Relaxed structures from a DFT study of these cases:
- MoCl5 adsorbed on a full inhibitor layer of (dimethylamino)trimethylsilane (bound by SiMe3(NMe2) → SiC5H14N* + ½ H2; 2.0 per nm²) on bare Cu(100)
- the reaction MoCl5 → MoCl4* + Cl* at a full inhibitor layer of (dimethylamino)trimethylsilane (bound by SiMe3(NMe2) → SiC5H14N* + ½ H2; 2.0 per nm²) on bare Cu(100)
- MoCl5 adsorbed on a full inhibitor layer of (dimethylamino)trimethylsilane (bound by SiMe3(NMe2) → SiC5H14N* + ½ H2; 2.0 per nm²), less one molecule per cell, on bare Cu(100)
- the reaction MoCl5 → MoCl4* + Cl* at a full inhibitor layer of (dimethylamino)trimethylsilane (bound by SiMe3(NMe2) → SiC5H14N* + ½ H2; 2.0 per nm²), less one molecule per cell, on bare Cu(100)

They can include metastable forms and reference structures, such as a clean host or a free molecule. Learned potentials proposed many of the starting structures, and made any amorphous part.

A slab (C10Cl5Cu64H28MoN2Si2, net moment 2.1 μB), relaxed in r2SCAN+rVV10 with the first 32 atoms held:
112
Lattice="10.07 0 0 0 10.07 0 0 0 25" pbc="T T F"
Cu 1.259 1.259 6
Cu 3.776 1.259 6
Cu 6.294 1.259 6
Cu 8.811 1.259 6
Cu 1.259 3.776 6
Cu 3.776 3.776 6
Cu 6.294 3.776 6
Cu 8.811 3.776 6
Cu 1.259 6.294 6
Cu 3.776 6.294 6
Cu 6.294 6.294 6
Cu 8.811 6.294 6
Cu 1.259 8.811 6
Cu 3.776 8.811 6
Cu 6.294 8.811 6
Cu 8.811 8.811 6
Cu 0 0 7.78
Cu 2.518 0 7.78
Cu 5.035 0 7.78
Cu 7.552 0 7.78
Cu 0 2.518 7.78
Cu 2.518 2.518 7.78
Cu 5.035 2.518 7.78
Cu 7.552 2.518 7.78
Cu 0 5.035 7.78
Cu 2.518 5.035 7.78
Cu 5.035 5.035 7.78
Cu 7.552 5.035 7.78
Cu 0 7.552 7.78
Cu 2.518 7.552 7.78
Cu 5.035 7.552 7.78
Cu 7.552 7.552 7.78
Cu 8.816 1.267 9.538
Cu 6.285 8.808 9.531
Cu 1.278 1.274 9.561
Cu 3.793 1.287 9.607
Cu 6.269 1.277 9.571
Cu 1.265 3.84 9.621
Cu 3.81 3.783 9.637
Cu 6.287 3.752 9.625
Cu 8.832 3.779 9.555
Cu 6.315 6.247 9.55
Cu 1.235 6.28 9.634
Cu 3.74 6.289 9.578
Cu 8.824 6.269 9.583
Cu 1.249 8.807 9.551
Cu 3.755 8.818 9.567
Cu 8.807 8.793 9.55
Cu 4.993 7.567 11.225
Cu 7.568 10.063 11.245
Cu 10.033 0.026 11.262
Cu 2.512 0.087 11.318
Cu 0.017 2.497 11.28
Cu 7.569 2.458 11.273
Cu 2.504 2.569 11.305
Cu 5.076 5.002 11.34
Cu 7.629 4.978 11.34
Cu 7.531 7.572 11.272
Cu 10.008 7.568 11.299
Cu 5.074 10.06 11.273
Cu 2.538 5.06 11.438
Cu 2.465 7.568 11.351
Cu 5.073 2.446 11.621
Cu 10.069 5.015 11.584
Cl 5.791 6.593 13.13
H 4.449 9.854 13.065
C 8.839 4.619 13.18
Cl 2.016 8.949 13.235
H 8.702 3.524 13.251
H 7.807 5.038 13.252
H 8.962 7.346 13.347
H 5.999 9.023 13.428
H 7.888 0.727 13.468
H 2.944 2.932 13.488
Cl 2.749 5.914 13.718
N 4.914 2.265 13.847
H 3.062 1.207 13.914
H 4.816 4.363 13.925
C 5.1 9.455 13.881
C 3.466 2.197 14.12
H 6.443 3.696 14.141
C 5.391 3.558 14.375
H 1.338 3.653 14.442
C 9.028 7.659 14.404
H 9.558 8.618 14.424
C 7.581 1.006 14.486
Si 5.735 0.921 14.734
H 7.999 1.99 14.7
Mo 3.953 7.856 14.659
H 7.995 7.829 14.755
Si 9.41 4.983 14.946
H 8.053 0.296 15.171
H 3.24 2.458 15.16
N 9.743 6.671 15.175
C 0.775 3.865 15.348
H 5.253 3.628 15.461
H 0.4 2.917 15.743
H 7.8 3.451 16.142
H 1.467 4.286 16.08
H 7.163 5.104 16.076
C 8.07 4.507 16.178
Cl 5.38 7.048 16.285
Cl 2.782 8.954 16.3
C 5.408 1.078 16.56
C 9.879 7.101 16.562
H 0.318 8.066 16.604
H 4.364 1.266 16.808
H 5.686 0.137 17.041
H 6.02 1.871 16.996
H 0.413 6.389 17.129
H 8.904 7.204 17.064
H 8.467 4.691 17.182

A slab (C10Cl5Cu64H28MoN2Si2, net moment 2 μB), relaxed in r2SCAN+rVV10 with the first 32 atoms held:
112
Lattice="10.07 0 0 0 10.07 0 0 0 25" pbc="T T F"
Cu 1.259 1.259 6
Cu 3.776 1.259 6
Cu 6.294 1.259 6
Cu 8.811 1.259 6
Cu 1.259 3.776 6
Cu 3.776 3.776 6
Cu 6.294 3.776 6
Cu 8.811 3.776 6
Cu 1.259 6.294 6
Cu 3.776 6.294 6
Cu 6.294 6.294 6
Cu 8.811 6.294 6
Cu 1.259 8.811 6
Cu 3.776 8.811 6
Cu 6.294 8.811 6
Cu 8.811 8.811 6
Cu 0 0 7.78
Cu 2.518 0 7.78
Cu 5.035 0 7.78
Cu 7.552 0 7.78
Cu 0 2.518 7.78
Cu 2.518 2.518 7.78
Cu 5.035 2.518 7.78
Cu 7.552 2.518 7.78
Cu 0 5.035 7.78
Cu 2.518 5.035 7.78
Cu 5.035 5.035 7.78
Cu 7.552 5.035 7.78
Cu 0 7.552 7.78
Cu 2.518 7.552 7.78
Cu 5.035 7.552 7.78
Cu 7.552 7.552 7.78
Cu 8.807 1.257 9.54
Cu 3.781 6.299 9.528
Cu 1.29 1.222 9.576
Cu 3.789 1.276 9.596
Cu 6.234 1.286 9.615
Cu 1.236 3.782 9.56
Cu 3.807 3.75 9.569
Cu 6.297 3.783 9.619
Cu 8.804 3.782 9.56
Cu 1.212 6.294 9.59
Cu 6.337 6.276 9.57
Cu 8.828 6.296 9.588
Cu 1.265 8.792 9.609
Cu 3.766 8.835 9.553
Cu 6.272 8.85 9.566
Cu 8.835 8.778 9.577
Cu 7.575 0.012 11.244
Cu 2.543 5.04 11.223
Cu 0.018 0.003 11.272
Cu 10.051 2.45 11.292
Cu 2.453 2.54 11.255
Cu 7.56 2.51 11.268
Cu 5.053 5.102 11.272
Cu 2.545 7.513 11.259
Cu 5.027 7.543 11.25
Cu 7.505 7.589 11.269
Cu 0.012 4.966 11.365
Cu 2.565 10.058 11.413
Cu 5.003 10.054 11.411
Cu 5.002 2.604 11.506
Cu 7.629 5.057 11.451
Cu 10.047 7.536 11.464
C 8.868 4.953 13.135
H 9.891 4.516 13.247
C 3.982 9.99 13.193
H 7.013 9.988 13.279
H 2.558 2.278 13.433
H 2.189 7.662 13.442
H 6.855 7.721 13.406
H 2.934 0.15 13.472
H 2.954 4.017 13.478
N 0.075 7.521 13.532
H 7.411 1.633 13.556
N 4.633 2.735 13.583
H 8.293 4.134 13.584
H 4.144 8.97 13.567
H 9.034 9.322 13.603
H 0.727 9.526 13.625
H 5.213 4.761 13.679
H 1.575 6.028 13.777
C 3.221 3.03 13.879
C 6.862 0.774 13.955
C 1.418 7.089 13.983
C 9.967 8.911 13.988
H 6.491 3.602 14.113
Si 5.038 1.082 14.212
C 5.43 3.813 14.195
Si 8.879 6.431 14.258
Cl 0.084 2.027 14.365
C 7.238 7.316 14.355
H 6.497 6.592 14.707
H 7.328 0.523 14.91
H 3.022 3.031 14.959
H 1.561 7.282 15.051
H 7.28 8.13 15.084
H 9.977 8.983 15.079
H 5.19 3.931 15.258
C 4.756 1.034 16.044
C 9.418 6.116 16.011
H 0.186 5.421 16.091
H 4.903 0.009 16.399
H 3.76 1.333 16.363
Cl 7.855 3.092 16.442
H 5.51 1.653 16.537
H 9.699 7.055 16.498
Mo 9.755 1.653 16.616
H 8.598 5.677 16.579
Cl 1.532 0.147 16.689
Cl 8.396 10.039 17.315
Cl 0.675 3.025 18.092

A slab (C10Cl5Cu64H28MoN2Si2, net moment 2 μB), relaxed in r2SCAN+rVV10 with the first 32 atoms held:
112
Lattice="10.07 0 0 0 10.07 0 0 0 25" pbc="T T F"
Cu 1.259 1.259 6
Cu 3.776 1.259 6
Cu 6.294 1.259 6
Cu 8.811 1.259 6
Cu 1.259 3.776 6
Cu 3.776 3.776 6
Cu 6.294 3.776 6
Cu 8.811 3.776 6
Cu 1.259 6.294 6
Cu 3.776 6.294 6
Cu 6.294 6.294 6
Cu 8.811 6.294 6
Cu 1.259 8.811 6
Cu 3.776 8.811 6
Cu 6.294 8.811 6
Cu 8.811 8.811 6
Cu 0 0 7.78
Cu 2.518 0 7.78
Cu 5.035 0 7.78
Cu 7.552 0 7.78
Cu 0 2.518 7.78
Cu 2.518 2.518 7.78
Cu 5.035 2.518 7.78
Cu 7.552 2.518 7.78
Cu 0 5.035 7.78
Cu 2.518 5.035 7.78
Cu 5.035 5.035 7.78
Cu 7.552 5.035 7.78
Cu 0 7.552 7.78
Cu 2.518 7.552 7.78
Cu 5.035 7.552 7.78
Cu 7.552 7.552 7.78
Cu 1.251 1.269 9.529
Cu 3.786 6.27 9.544
Cu 6.292 8.806 9.542
Cu 3.804 1.255 9.594
Cu 6.263 1.272 9.582
Cu 8.761 1.253 9.567
Cu 3.81 3.735 9.59
Cu 1.245 3.821 9.578
Cu 6.309 3.762 9.619
Cu 8.811 3.809 9.563
Cu 1.23 6.302 9.607
Cu 6.339 6.259 9.577
Cu 8.853 6.33 9.599
Cu 1.222 8.785 9.568
Cu 3.785 8.816 9.552
Cu 8.804 8.819 9.607
Cu 2.476 0 11.23
Cu 2.576 7.553 11.244
Cu 10.033 0.071 11.253
Cu 0.006 2.519 11.257
Cu 2.473 2.512 11.261
Cu 7.584 2.536 11.287
Cu 2.549 5.028 11.272
Cu 5.068 5.025 11.292
Cu 5.043 7.474 11.277
Cu 7.539 7.567 11.266
Cu 5.002 9.987 11.336
Cu 7.453 0.016 11.409
Cu 10.063 5.037 11.437
Cu 7.617 5.07 11.426
Cu 5.035 2.479 11.484
Cu 0.059 7.638 11.505
C 6.176 9.876 13.076
C 9.04 5.219 13.192
H 2.501 5.685 13.24
H 5.154 9.439 13.202
H 8.278 2.385 13.324
H 8.076 5.722 13.413
H 2.816 2.433 13.467
H 6.763 9.042 13.463
N 4.936 2.353 13.568
H 8.959 4.227 13.642
H 4.341 4.378 13.561
N 0.259 7.827 13.587
H 2.376 8.071 13.649
H 9.047 9.509 13.577
H 1.435 9.579 13.553
H 3.477 0.815 13.77
H 6.08 4.12 13.815
C 3.604 1.875 13.999
C 5.086 3.739 14.047
H 8.257 7.97 13.987
C 1.466 8.572 13.994
C 9.165 8.562 14.117
Si 6.211 1.248 14.24
H 1.896 4.341 14.24
C 1.941 5.43 14.156
Si 0.221 6.134 14.238
C 7.862 2.1 14.303
Cl 5.493 6.872 14.478
H 8.579 1.403 14.747
H 7.815 2.982 14.947
H 2.529 5.807 14.997
H 3.459 2.029 15.074
H 4.939 3.806 15.129
H 1.533 8.666 15.082
H 9.285 8.776 15.186
C 5.777 0.827 15.994
H 4.882 0.213 16.103
C 9.902 6.231 16.051
H 8.914 6.621 16.293
H 6.6 0.263 16.442
H 9.956 5.233 16.491
H 0.598 6.839 16.544
H 5.659 1.739 16.589
Cl 6.897 4.803 16.696
Mo 5.207 6.495 16.745
Cl 3.461 8.124 16.756
Cl 3.731 4.946 17.494
Cl 6.444 7.725 18.162

A slab (C10Cl5Cu64H28MoN2Si2, net moment 2.5 μB), relaxed in r2SCAN+rVV10 with the first 32 atoms held:
112
Lattice="10.07 0 0 0 10.07 0 0 0 25" pbc="T T F"
Cu 1.259 1.259 6
Cu 3.776 1.259 6
Cu 6.294 1.259 6
Cu 8.811 1.259 6
Cu 1.259 3.776 6
Cu 3.776 3.776 6
Cu 6.294 3.776 6
Cu 8.811 3.776 6
Cu 1.259 6.294 6
Cu 3.776 6.294 6
Cu 6.294 6.294 6
Cu 8.811 6.294 6
Cu 1.259 8.811 6
Cu 3.776 8.811 6
Cu 6.294 8.811 6
Cu 8.811 8.811 6
Cu 0 0 7.78
Cu 2.518 0 7.78
Cu 5.035 0 7.78
Cu 7.552 0 7.78
Cu 0 2.518 7.78
Cu 2.518 2.518 7.78
Cu 5.035 2.518 7.78
Cu 7.552 2.518 7.78
Cu 0 5.035 7.78
Cu 2.518 5.035 7.78
Cu 5.035 5.035 7.78
Cu 7.552 5.035 7.78
Cu 0 7.552 7.78
Cu 2.518 7.552 7.78
Cu 5.035 7.552 7.78
Cu 7.552 7.552 7.78
Cu 1.245 1.273 9.56
Cu 3.782 1.277 9.577
Cu 6.258 1.275 9.572
Cu 8.821 1.265 9.563
Cu 1.227 3.809 9.612
Cu 3.795 3.759 9.577
Cu 6.303 3.766 9.585
Cu 8.839 3.772 9.58
Cu 1.242 6.283 9.598
Cu 3.786 6.304 9.565
Cu 6.326 6.279 9.579
Cu 8.814 6.293 9.582
Cu 1.255 8.806 9.583
Cu 3.773 8.785 9.582
Cu 6.279 8.798 9.556
Cu 8.811 8.814 9.582
Cu 5.061 5 11.245
Cu 2.516 0.02 11.267
Cu 7.522 0.025 11.258
Cu 2.515 2.541 11.263
Cu 7.523 2.493 11.253
Cu 2.539 5.041 11.29
Cu 7.612 5.006 11.347
Cu 5.036 7.518 11.349
Cu 7.563 7.605 11.343
Cu 10.054 7.559 11.295
Cu 5.019 10.065 11.272
Cu 10.064 2.542 11.379
Cu 2.492 7.578 11.368
Cu 10.053 10.028 11.363
Cu 5.037 2.468 11.549
Cu 0.009 5.066 11.555
H 4.672 9.459 13.011
Cl 0.263 1.218 13.245
C 8.882 4.795 13.181
H 7.849 5.22 13.229
H 2.954 3.701 13.335
H 8.762 3.706 13.315
H 9.899 7.472 13.274
Cl 6.267 7.282 13.399
H 5.097 4.695 13.485
Cl 2.894 6.852 13.518
H 2.727 1.953 13.625
N 4.748 2.616 13.648
H 7.269 0.08 13.696
C 3.314 2.83 13.903
H 3.209 9.956 13.927
H 7.585 1.795 13.958
H 6.509 3.744 13.988
C 4.291 9.784 14.013
C 5.432 3.841 14.093
H 9.006 8.73 14.17
C 9.77 7.947 14.267
C 7.087 0.918 14.381
H 0.657 8.429 14.508
Si 5.261 1.165 14.642
H 1.748 4.839 14.837
H 3.126 3.046 14.959
Si 9.384 5.249 14.959
H 5.193 4.078 15.137
Mo 4.492 7.973 15.078
N 9.384 6.951 15.223
H 7.593 0.671 15.317
H 0.871 3.35 15.262
C 0.922 4.431 15.416
H 7.902 3.471 15.884
C 8.099 4.52 16.119
H 7.16 5.076 16.085
C 4.855 1.544 16.42
H 1.135 4.614 16.474
H 3.781 1.554 16.611
C 9.421 7.46 16.59
Cl 6.185 8.227 16.628
Cl 2.811 8.407 16.601
H 8.953 8.447 16.627
H 5.28 2.493 16.754
H 5.281 0.754 17.041
H 0.376 7.551 16.963
H 8.463 4.547 17.149
H 8.852 6.812 17.255

A slab (C10Cl5Cu64H28MoN2Si2, net moment 2.6 μB), relaxed in r2SCAN+rVV10 with the first 32 atoms held:
112
Lattice="10.07 0 0 0 10.07 0 0 0 25" pbc="T T F"
Cu 1.259 1.259 6
Cu 3.776 1.259 6
Cu 6.294 1.259 6
Cu 8.811 1.259 6
Cu 1.259 3.776 6
Cu 3.776 3.776 6
Cu 6.294 3.776 6
Cu 8.811 3.776 6
Cu 1.259 6.294 6
Cu 3.776 6.294 6
Cu 6.294 6.294 6
Cu 8.811 6.294 6
Cu 1.259 8.811 6
Cu 3.776 8.811 6
Cu 6.294 8.811 6
Cu 8.811 8.811 6
Cu 0 0 7.78
Cu 2.518 0 7.78
Cu 5.035 0 7.78
Cu 7.552 0 7.78
Cu 0 2.518 7.78
Cu 2.518 2.518 7.78
Cu 5.035 2.518 7.78
Cu 7.552 2.518 7.78
Cu 0 5.035 7.78
Cu 2.518 5.035 7.78
Cu 5.035 5.035 7.78
Cu 7.552 5.035 7.78
Cu 0 7.552 7.78
Cu 2.518 7.552 7.78
Cu 5.035 7.552 7.78
Cu 7.552 7.552 7.78
Cu 1.252 1.27 9.549
Cu 3.787 6.287 9.529
Cu 3.782 1.275 9.594
Cu 6.252 1.276 9.572
Cu 8.821 1.26 9.563
Cu 3.818 3.74 9.59
Cu 1.245 3.789 9.584
Cu 6.312 3.776 9.599
Cu 8.845 3.782 9.581
Cu 1.233 6.286 9.59
Cu 6.338 6.29 9.598
Cu 8.813 6.308 9.595
Cu 1.24 8.809 9.58
Cu 3.762 8.817 9.568
Cu 6.272 8.792 9.57
Cu 8.796 8.802 9.591
Cu 2.533 5.013 11.243
Cu 2.493 0.008 11.297
Cu 4.995 0.001 11.297
Cu 7.499 0.028 11.262
Cu 2.545 2.534 11.287
Cu 7.56 2.489 11.253
Cu 5.073 5.012 11.262
Cu 5.035 7.536 11.307
Cu 2.503 7.556 11.292
Cu 10.052 7.571 11.335
Cu 10.003 10.046 11.344
Cu 0.011 2.549 11.359
Cu 7.625 5.014 11.365
Cu 7.523 7.604 11.417
Cu 0.043 5.065 11.505
Cu 5.092 2.474 11.584
H 5.178 9.506 13.072
Cl 0.7 1.195 13.152
C 9.058 4.83 13.197
Cl 3.87 6.783 13.24
H 9.959 8.294 13.21
H 8.017 5.219 13.251
H 1.186 7.033 13.311
H 3.272 3.75 13.415
H 8.986 3.743 13.379
H 7.737 1.233 13.518
H 5.583 4.686 13.514
N 5.048 2.641 13.724
Cl 7.11 7.628 13.687
H 3.017 2.066 13.92
C 0.613 7.754 13.904
H 3.641 9.881 13.949
H 6.91 3.608 13.965
C 3.648 2.944 14.058
C 5.855 3.81 14.117
C 4.727 9.766 14.067
H 1.309 8.531 14.24
C 7.418 1.101 14.563
Si 5.571 1.207 14.733
H 2.004 4.939 14.675
H 7.762 0.116 14.882
Si 9.693 5.415 14.894
H 1.125 3.432 15.015
N 10.015 7.113 14.972
H 3.553 3.284 15.094
Mo 5.066 7.949 15.103
H 7.943 1.845 15.166
H 5.688 4.075 15.169
C 1.195 4.495 15.257
H 8.973 8.794 15.697
H 7.506 5.602 16.085
C 9.645 8.006 16.051
H 8.15 3.95 16.154
C 8.417 5.009 16.196
H 1.462 4.604 16.311
Cl 3.135 7.801 16.384
C 5.035 1.558 16.483
H 0.468 8.476 16.475
H 3.967 1.371 16.622
H 5.247 2.583 16.794
H 9.122 7.469 16.837
Cl 6.39 8.388 16.953
H 5.568 0.888 17.158
H 8.813 5.197 17.197

A slab (C10Cu64H28N2Si2), relaxed in r2SCAN+rVV10 with the first 32 atoms held:
106
Lattice="10.07 0 0 0 10.07 0 0 0 25" pbc="T T F"
Cu 1.259 1.259 6
Cu 3.776 1.259 6
Cu 6.294 1.259 6
Cu 8.811 1.259 6
Cu 1.259 3.776 6
Cu 3.776 3.776 6
Cu 6.294 3.776 6
Cu 8.811 3.776 6
Cu 1.259 6.294 6
Cu 3.776 6.294 6
Cu 6.294 6.294 6
Cu 8.811 6.294 6
Cu 1.259 8.811 6
Cu 3.776 8.811 6
Cu 6.294 8.811 6
Cu 8.811 8.811 6
Cu 0 0 7.78
Cu 2.518 0 7.78
Cu 5.035 0 7.78
Cu 7.552 0 7.78
Cu 0 2.518 7.78
Cu 2.518 2.518 7.78
Cu 5.035 2.518 7.78
Cu 7.552 2.518 7.78
Cu 0 5.035 7.78
Cu 2.518 5.035 7.78
Cu 5.035 5.035 7.78
Cu 7.552 5.035 7.78
Cu 0 7.552 7.78
Cu 2.518 7.552 7.78
Cu 5.035 7.552 7.78
Cu 7.552 7.552 7.78
Cu 1.275 1.262 9.537
Cu 8.797 1.261 9.534
Cu 3.78 6.301 9.547
Cu 6.274 8.828 9.549
Cu 3.816 1.258 9.618
Cu 6.239 1.258 9.601
Cu 3.804 3.743 9.589
Cu 1.241 3.814 9.568
Cu 6.289 3.755 9.618
Cu 8.806 3.795 9.551
Cu 1.213 6.298 9.609
Cu 6.318 6.271 9.571
Cu 8.843 6.298 9.592
Cu 1.243 8.781 9.584
Cu 3.79 8.833 9.564
Cu 8.833 8.782 9.577
Cu 7.509 7.552 11.231
Cu 7.581 10.063 11.24
Cu 0.01 0.056 11.25
Cu 2.456 2.523 11.254
Cu 7.555 2.481 11.261
Cu 10.05 2.502 11.256
Cu 2.549 5.043 11.259
Cu 5.054 5.075 11.281
Cu 2.534 7.54 11.268
Cu 5.022 7.539 11.297
Cu 2.506 10.058 11.263
Cu 0.019 5.009 11.431
Cu 7.596 5.017 11.373
Cu 5.021 2.54 11.526
Cu 0.001 7.606 11.5
Cu 5.067 10.024 11.484
C 9.086 4.899 13.187
H 8.012 5.15 13.344
H 2.679 3.094 13.378
C 5.148 9.685 13.448
H 7.861 1.719 13.483
H 8.309 9.169 13.454
H 2.938 1.351 13.629
H 9.193 3.872 13.559
H 2.342 5.858 13.608
H 7.722 7.508 13.64
N 4.698 2.526 13.686
H 4.53 4.63 13.721
N 9.831 7.72 13.673
H 5.854 8.881 13.683
H 4.163 9.322 13.767
H 0.558 9.669 13.794
C 3.26 2.347 13.944
H 1.753 8.377 13.948
H 6.159 4.011 14.024
C 8.482 8.222 13.979
C 5.102 3.837 14.22
C 0.74 8.675 14.222
Si 10.011 6.043 14.307
Si 5.588 1.124 14.402
C 7.399 1.586 14.472
C 1.758 5.693 14.522
H 1.887 4.649 14.817
H 7.962 0.799 14.984
H 3.019 2.48 15.009
H 7.542 2.51 15.039
H 8.346 8.389 15.057
H 4.913 3.913 15.302
H 2.184 6.312 15.317
H 0.664 8.75 15.317
C 9.275 6.002 16.041
H 8.185 6.061 16.034
C 5.029 0.981 16.197
H 4.002 0.621 16.282
H 9.547 5.055 16.514
H 5.667 0.254 16.708
H 5.107 1.922 16.749
H 9.655 6.802 16.684

A slab (C5Cl5Cu64H14MoNSi, net moment 3 μB), relaxed in r2SCAN+rVV10 with the first 32 atoms held:
91
Lattice="10.07 0 0 0 10.07 0 0 0 22.5" pbc="T T F"
Cu 1.259 1.259 6
Cu 3.776 1.259 6
Cu 6.294 1.259 6
Cu 8.811 1.259 6
Cu 1.259 3.776 6
Cu 3.776 3.776 6
Cu 6.294 3.776 6
Cu 8.811 3.776 6
Cu 1.259 6.294 6
Cu 3.776 6.294 6
Cu 6.294 6.294 6
Cu 8.811 6.294 6
Cu 1.259 8.811 6
Cu 3.776 8.811 6
Cu 6.294 8.811 6
Cu 8.811 8.811 6
Cu 0 0 7.78
Cu 2.518 0 7.78
Cu 5.035 0 7.78
Cu 7.552 0 7.78
Cu 0 2.518 7.78
Cu 2.518 2.518 7.78
Cu 5.035 2.518 7.78
Cu 7.552 2.518 7.78
Cu 0 5.035 7.78
Cu 2.518 5.035 7.78
Cu 5.035 5.035 7.78
Cu 7.552 5.035 7.78
Cu 0 7.552 7.78
Cu 2.518 7.552 7.78
Cu 5.035 7.552 7.78
Cu 7.552 7.552 7.78
Cu 8.801 1.254 9.545
Cu 1.271 1.262 9.551
Cu 3.763 1.256 9.568
Cu 6.295 1.254 9.558
Cu 1.269 3.79 9.58
Cu 3.769 3.789 9.557
Cu 6.324 3.796 9.579
Cu 8.795 3.768 9.56
Cu 1.215 6.3 9.602
Cu 3.809 6.298 9.587
Cu 6.295 6.264 9.624
Cu 8.828 6.304 9.588
Cu 1.251 8.796 9.6
Cu 3.763 8.823 9.571
Cu 6.295 8.809 9.562
Cu 8.814 8.79 9.595
Cu 10.065 0.017 11.245
Cu 5.032 2.526 11.219
Cu 10.067 2.497 11.241
Cu 5.039 0.014 11.291
Cu 7.553 2.488 11.348
Cu 2.524 5.072 11.277
Cu 2.522 7.549 11.271
Cu 7.523 7.553 11.272
Cu 7.583 10.057 11.336
Cu 2.493 2.559 11.36
Cu 0.002 4.994 11.382
Cu 5.056 5.037 11.404
Cu 7.622 5.026 11.389
Cu 5.02 7.557 11.368
Cu 2.477 10.062 11.37
Cu 0.006 7.578 11.527
C 9.016 4.755 13.101
Cl 2.544 1.427 13.439
H 9.102 3.715 13.439
H 7.97 5.029 13.363
H 2.371 5.794 13.396
Cl 7.503 1.405 13.471
Cl 5.078 3.927 13.526
Cl 4.991 9.004 13.493
Mo 5.027 1.431 13.612
H 7.738 7.297 13.603
N 9.859 7.515 13.646
H 8.324 8.974 13.59
H 0.556 9.464 13.915
C 8.499 7.979 14.002
H 1.781 8.189 13.976
H 1.946 4.302 14.247
C 1.807 5.387 14.25
Si 10.063 5.811 14.222
C 0.759 8.447 14.262
H 8.363 8.038 15.089
H 2.289 5.772 15.154
H 0.682 8.441 15.357
Cl 4.986 1.429 15.951
C 9.431 5.679 15.977
H 8.347 5.78 16.048
H 9.691 4.689 16.362
H 9.891 6.414 16.643

A slab (C5Cl5Cu64H14MoNSi, net moment 2.7 μB), relaxed in r2SCAN+rVV10 with the first 32 atoms held:
91
Lattice="10.07 0 0 0 10.07 0 0 0 22.5" pbc="T T F"
Cu 1.259 1.259 6
Cu 3.776 1.259 6
Cu 6.294 1.259 6
Cu 8.811 1.259 6
Cu 1.259 3.776 6
Cu 3.776 3.776 6
Cu 6.294 3.776 6
Cu 8.811 3.776 6
Cu 1.259 6.294 6
Cu 3.776 6.294 6
Cu 6.294 6.294 6
Cu 8.811 6.294 6
Cu 1.259 8.811 6
Cu 3.776 8.811 6
Cu 6.294 8.811 6
Cu 8.811 8.811 6
Cu 0 0 7.78
Cu 2.518 0 7.78
Cu 5.035 0 7.78
Cu 7.552 0 7.78
Cu 0 2.518 7.78
Cu 2.518 2.518 7.78
Cu 5.035 2.518 7.78
Cu 7.552 2.518 7.78
Cu 0 5.035 7.78
Cu 2.518 5.035 7.78
Cu 5.035 5.035 7.78
Cu 7.552 5.035 7.78
Cu 0 7.552 7.78
Cu 2.518 7.552 7.78
Cu 5.035 7.552 7.78
Cu 7.552 7.552 7.78
Cu 3.748 1.235 9.549
Cu 1.254 1.27 9.531
Cu 6.28 1.242 9.56
Cu 8.796 1.264 9.564
Cu 1.243 3.792 9.583
Cu 3.756 3.783 9.559
Cu 6.304 3.793 9.587
Cu 8.788 3.767 9.581
Cu 1.234 6.299 9.596
Cu 3.82 6.27 9.579
Cu 6.314 6.257 9.608
Cu 8.838 6.319 9.579
Cu 1.255 8.796 9.591
Cu 3.793 8.825 9.577
Cu 6.298 8.827 9.573
Cu 8.853 8.814 9.616
Cu 4.962 2.502 11.21
Cu 0.001 0.018 11.308
Cu 10.013 2.559 11.296
Cu 2.524 5.049 11.277
Cu 2.582 7.535 11.26
Cu 5.068 7.541 11.301
Cu 7.56 7.578 11.265
Cu 2.518 10.038 11.308
Cu 7.567 10.051 11.334
Cu 5.028 0.013 11.405
Cu 2.538 2.53 11.361
Cu 7.458 2.493 11.354
Cu 10.061 5.048 11.38
Cu 7.613 5.063 11.394
Cu 5.052 5.021 11.452
Cu 0.086 7.597 11.542
Cl 1.058 1.429 12.99
C 8.965 4.961 13.089
H 8.018 5.48 13.344
H 2.457 5.372 13.368
Cl 7.674 1.607 13.514
H 8.848 3.943 13.476
Mo 5.284 2.005 13.613
Cl 5.481 4.475 13.693
N 0.221 7.541 13.669
Cl 5.005 9.627 13.661
H 2.345 7.66 13.758
H 9.185 9.344 13.8
H 8.198 7.879 13.871
H 1.508 9.207 13.945
H 1.753 3.981 14.202
C 1.817 5.072 14.214
Si 0.112 5.813 14.2
C 1.469 8.148 14.193
C 9.146 8.325 14.189
H 2.371 5.346 15.116
Cl 3.578 2.148 15.167
H 1.529 8.057 15.285
H 9.161 8.374 15.284
C 9.543 5.76 15.958
H 8.497 6.059 16.037
H 9.618 4.729 16.316
H 0.064 6.38 16.637
